DFT results

A (110) slab of Ti₃Fe₂Ga [P4/mmm, No. 123] (8.2 Å film) was studied in DFT-r2SCAN, where its surface energy σ equals 2.12 J/m^2.
A (110) slab of LaYAl₂ [P4/mmm, No. 123] (10.3 Å film) was studied in DFT-PBEsol, where its surface energy σ equals 1.07 J/m^2.
Within DFT-r2SCAN, a (100) slab of RbSnCl₃ [P2₁/m, No. 11] (10.9 Å film) is found to have a surface energy σ of 0.13 J/m^2.
A (112̄0) slab of Sc₄Ru₂PdGa [R3̄m, No. 166] (11.4 Å film) was studied in DFT-r2SCAN, where its surface energy σ equals 1.62 J/m^2.
The (101) surface of Co5Si [P4/mmm] (9.9 Å film) was studied in PET-OMat-S (machine-learned potential), where its surface energy σ equals 2.26 J/m^2.
A (112̄0) slab of MgYPd₄Sn₂ [R3̄m, No. 166] (4.6 Å film) was studied in PET-OMAD-S (machine-learned potential), where its surface energy σ equals 0.92 J/m^2.
Within DFT-PBEsol, a (110) slab of brannerite UTi₂O₆ (6.8 Å film) is found to have a surface energy σ of 0.81 J/m^2.
Within DFT-HSE06, the (11-20) surface of Mg2CdZn2Se5 [R3m] (4.1 Å film) is found to have a surface energy σ of 0.30 J/m^2.
The (110) surface of Ti3MoSi4 [Cmc21] (11.7 Å film) was studied in DFT-r2SCAN, where its surface energy σ equals 2.14 J/m^2.
A (112̄0) slab of VB₃ [R3̄m, No. 166] (5.8 Å film) was studied in HSEsol (remark: doubtful: it includes the strain energy of another functional's geometry), where its surface energy σ equals 3.69 J/m^2.
A (110) slab of Ti₂MnFe [Fm3̄m, No. 225] (6.2 Å film) was studied in DFT-PBEsol, where its surface energy σ equals 2.83 J/m^2.
Within DFT-PBEsol, the (100) surface of Ni4ZnAl [C2/m] (15.3 Å film) is found to have a surface energy σ of 2.50 J/m^2.
A (001) slab of RbCu₂I₃ [Pnma, No. 62] (16.6 Å film) was studied in DFT-HSE06, where its surface energy σ equals 0.08 J/m^2.
Within DFT-PBEsol, the (10-10) surface of Nb2ZnAl3 [P63/mmc] (13.3 Å film) is found to have a surface energy σ of 2.05 J/m^2.
Within DFT (LDA), a (010) slab of Au₂GaSn₂ [Cmc2₁, No. 36] (6.5 Å film) (remark: doubtful: it includes the strain energy of another functional's geometry) is found to have a surface energy σ of 0.69 J/m^2.
Within DFT-HSE06, a (010) slab of Fe₃PdNi₆ [P2₁/m, No. 11] (8.1 Å film) (remark: doubtful: it includes the strain energy of another functional's geometry) is found to have a surface energy σ of 1.65 J/m^2.
A (100) slab of V₅Al₃ [I4/mmm, No. 139] (3.7 Å film) was studied in HISS (remark: doubtful: it includes the strain energy of another functional's geometry), where its surface energy σ equals 2.33 J/m^2.
A (110) slab of Hf₃CuC [Cmcm, No. 63] (12.6 Å film) was studied in r2SCAN+SOC (remark: doubtful: it includes the strain energy of another functional's geometry), where its surface energy σ equals 2.45 J/m^2.
A (101̄0) slab of Y₂ScGa₆ [P6/mmm, No. 191] (19.0 Å film) was studied in DFT (LDA) (remark: doubtful: it includes the strain energy of another functional's geometry), where its surface energy σ equals 1.38 J/m^2.
Within DFT-PBEsol, a (100) slab of Mn₂FeCo [I4̄m2, No. 119] (3.5 Å film) is found to have a surface energy σ of 3.12 J/m^2.
A (001) slab of Ti₃Rh₂Pt₂ [C2/m, No. 12] (6.3 Å film) was studied in BLYP (remark: doubtful: it includes the strain energy of another functional's geometry), where its surface energy σ equals 1.17 J/m^2.
A (110) slab of FeW₃ [Fm3̄m, No. 225] (4.4 Å film) was studied in DFT-PBEsol, where its surface energy σ equals 3.11 J/m^2.
A (010) slab of ordered Zr₀.₅Ti₀.₅PtSi [Pmc2₁, No. 26] (22.3 Å film) was studied in DFT-HSE06 (remark: doubtful: it includes the strain energy of another functional's geometry), where its surface energy σ equals 2.55 J/m^2.
A (100) slab of Pd₅Au [C2/m, No. 12] (9.0 Å film) was studied in EAM (force field), where its surface energy σ equals 1.40 J/m^2.
Within BEEF-vdW, the (10-11) surface of Y4Rh2Au [R-3m] (12.4 Å film) (remark: doubtful: it includes the strain energy of another functional's geometry) is found to have a surface energy σ of 1.20 J/m^2.
A (100) slab of Ag₂HgGeSe₄ [I4̄2m, No. 121] (5.9 Å film) was studied in vdW-DF-C09 (remark: doubtful: it includes the strain energy of another functional's geometry), where its surface energy σ equals 0.60 J/m^2.
A (112̄0) slab of CdGaAsS [R3m, No. 160] (16.2 Å film) was studied in DFT (LDA) (remark: doubtful: it includes the strain energy of another functional's geometry), where its surface energy σ equals 0.70 J/m^2.
A (100) slab of BaAu [Pnma, No. 62] (8.3 Å film) was studied in DFT-PBEsol, where its surface energy σ equals 0.62 J/m^2.
Within r2SCAN+rVV10, a (110) slab of Ti₃IrO [Cmcm, No. 63] (11.4 Å film) (remark: doubtful: it includes the strain energy of another functional's geometry) is found to have a surface energy σ of 2.50 J/m^2.
Within DFT-HSE06, a (010) slab of Ga₃Al₂N₂P₃ [Cm, No. 8] (3.6 Å film) is found to have a surface energy σ of 0.64 J/m^2.
A (0001) slab of MgIn₂As₂ [P6₃/mmc, No. 194] (8.6 Å film) was studied in HSE12s (remark: doubtful: it includes the strain energy of another functional's geometry), where its surface energy σ equals 0.90 J/m^2.
Within HISS+SOC, a (110) slab of AuCu₂ [I4/mmm, No. 139] (10.8 Å film) (remark: doubtful: it includes the strain energy of another functional's geometry) is found to have a surface energy σ of 1.15 J/m^2.